Mo1 Nb1 Si1 (Pnma); r2SCAN meta-GGA; E_f -0.5 eV atom⁻¹
Al2 Co1 Cu2 (I4/mmm); r2SCAN meta-GGA; E_f -0.4 eV atom⁻¹
Ag6 As1 P1 Se8 (Pm); r2SCAN meta-GGA; E_f -0.1 eV atom⁻¹
MoNbS4 (Pmma); DFT-LDA (remark: doubtful: it includes the strain energy of another functional's geometry); E_f -1.2 eV atom⁻¹
Cu1 Ni2 Ti3 (P-3m1); BLYP (remark: doubtful: it includes the strain energy of another functional's geometry); E_f -0.3 eV atom⁻¹
Cd1 K1 Li1 Se2 (C2/m); SevenNet-0 (machine-learned potential); E_f -1.0 eV atom⁻¹
Co1 Ir2 Nb1 (P4/mmm); RPA@r2SCAN (remark: doubtful: it includes the strain energy of another functional's geometry); E_f -0.5 eV atom⁻¹
Bi1 Ga1 S4 (Cmmm); DFT (PBEsol); E_f 0.0 eV atom⁻¹